Within r2SCAN meta-GGA, Sr3CdC4N8 (R-3m) is found to have a density ρ of 3.445 g/cc, a ⟨d_NN⟩ of 1.558 angstrom, a lattice parameter a of 7.733 angstrom, a c-axis length of 14.95 angstrom, a mean Cd–neighbor distance (6 nearest neighbors) of 2.454 angstrom and a mean Sr–neighbor distance (6 nearest neighbors) of 2.605 angstrom. Sn5Se3Te2 (C2/m) was studied in r2SCAN meta-GGA, where its volume per atom equals 29.2 Å3/atom. Within DFT (PBEsol), CaMgO2 (P4/nmm) is found to have a formation energy per atom of -2.66 eV/atom. PdSe2I6 (P-1) (pressure: 4 GPa) was studied in HSE06+D3, where its calculated lowest direct band-gap energy E_dir equals 1.226 eV. Within r2SCAN+rVV10, ordered Mg0.125Zn0.875S0.125Se0.875 (P3m1) is found to have a CBM effective mass of 0.15 m_e. Within vdW-DF3-opt2, CuInCl4 (I-4) is found to have a formation energy per atom of -0.98 eV/atom. GaAl5N5P (R3) was studied in r2SCAN+D3(BJ) (remark: doubtful: it includes the strain energy of another functional's geometry), where its formation energy per atom equals -1.17 eV/atom. K5AuI4 (C2/m) was studied in r2SCAN meta-GGA, where its formation energy per atom equals -1.50 eV/atom. SnSiGe2 (P-4m2) was studied in r2SCAN meta-GGA, where its lattice parameter a equals 4.110 angstrom, its c-axis length equals 5.856 angstrom, its density ρ equals 4.902 g/cc, its ⟨d_NN⟩ equals 2.485 angstrom, its shortest Si–neighbor distance in the first coordination shell equals 2.444 angstrom and its longest Si–X distance (X = first-shell neighbor) equals 2.444 angstrom. Within r2SCAN meta-GGA, Ag2B2SeTe3 (C2) (+3% biaxial strain in the (001) plane) is found to have a calculated lowest direct band-gap energy E_dir of 1.324 eV. ZrV2S2Se4 (C2/m) was studied in rVV10, where its formation energy per atom equals -0.94 eV/atom. Within r2SCAN meta-GGA, Cs2P2SO5 (Imm2) (remark: doubtful: the cell and its end members may not have kept one structure) is found to have a formation energy referenced to the Immm phases of CsPS3 and CsPO3 of 39.91 meV per atom. Within HSE06 hybrid DFT, Au2AgCu2Sn (P-4m2) is found to have a calculated energy gap of 0.00 eV. Sr2HgMoO6 (I4/m) was studied in r2SCAN meta-GGA, where its CBM effective mass equals 0.45 m_e. TiSiC2 (P-4m2) (ε_[001] = -1%, uniaxial) was studied in GW (G₀W₀@PBEsol), where its calculated energy gap equals 0.83 eV. Ga3P2Sb (Cm) was studied in CHGNet 0.3.0 (machine-learned potential), where its volume per atom equals 23.1 Å3/atom. Within r2SCAN meta-GGA, MgHg3O4 (Cmmm) is found to have a density ρ of 10.72 g/cc, a ⟨d_NN⟩ of 2.221 angstrom, a lattice parameter a of 6.441 angstrom, a unit-cell parameter b of 10.17 angstrom, a c-axis length of 3.264 angstrom and a mean Hg–neighbor distance (6 nearest neighbors) of 2.459 angstrom. Within PET-OMat-S (machine-learned potential), Ag2SnS2Te (Imm2) is found to have a volume per atom of 27.9 Å3/atom. Within DFT (PBEsol), YAlSn (P-6m2) (at the lattice parameters of LaAlSn) is found to have a lowest zone-centre optic mode frequency (negative when imaginary) of -69.76 cm-1. Within HSE06+D3(BJ), WMoS4 (P-6m2) is found to have a formation energy per atom of -1.05 eV/atom. MgZn5S3Se3 (P3m1) was studied in DFT (PBEsol) (remark: without LO-TO splitting), where its maximum zone-center phonon frequency (no LO-TO splitting) equals 379 cm-1. MgInP (P3m1) was studied in DFT-LDA, where its density of states within about 0.2 eV of the Fermi energy equals 0.168 states/eV per atom and its ⟨v_F⟩ equals 7.286 10⁵ m/s. ordered Cd0.4Hg0.6S0.2Se0.2Te0.6 (Cm) was studied in vdW-DF-cx, where its formation energy referenced to the Cm phases of Cd5SSeTe3 and Hg5SSeTe3 equals -8.816 meV per atom. Na2InSbI3Br3 (P1) was studied in MACE-MPA-0 (machine-learned potential), where its shear modulus (VRH average) equals 4.34 GPa, its VRH-averaged elastic modulus E equals 11.57 GPa, its highest Γ-point phonon frequency of the simulation cell equals 152.2 cm-1, its formation energy referenced to the R3 phases of Na2InSbI6 and Na2InSbBr6 equals 6.791 meV per atom, its Poisson's ratio ν_H in the Hill approximation equals 0.331 and its longitudinal sound speed in the polycrystalline material equals 2.131 km/s. Within DFT (PBEsol), TiVIr2O8 (Immm) is found to have a volume per atom of 10.3 Å3/atom. Within rev-vdW-DF2, Mo2RuAl3 (P63/mmc) (remark: doubtful: it includes the strain energy of another functional's geometry) is found to have a formation energy per atom of -0.28 eV/atom. C2GeSi2 (R-3m) was studied in TPSS (remark: doubtful: it includes the strain energy of another functional's geometry), where its formation energy per atom equals 0.83 eV/atom. Cs4CuAu2Ag (Pmm2) was studied in AM05, where its volume per atom equals 38.9 Å3/atom. MgScAu2 (Fm-3m) was studied in HSE06 hybrid DFT, where its density of states within about 0.2 eV of the Fermi energy equals 0.417 states/eV per atom and its ⟨v_F⟩ equals 8.926 10⁵ m/s. NaNCO (R-3) was studied in HSE06 hybrid DFT, where its calculated lowest direct band-gap energy E_dir equals 6.395 eV. TaNb2Cr2Mo (Cmmm) (-1.2% biaxial strain in the (010) plane) was studied in DFT-LDA, where its density of states within about 0.2 eV of the Fermi energy equals 0.734 states/eV per atom, its energy difference ΔE with respect to the unstrained lattice equals 4.836 meV per atom and its half-trace of the in-plane stress tensor (compression negative) equals -4.606 GPa. SrThBr6 (R-3) (under biaxial strain of -1% in the (0001) plane) was studied in SCAN, where its calculated lowest direct band-gap energy E_dir equals 4.452 eV.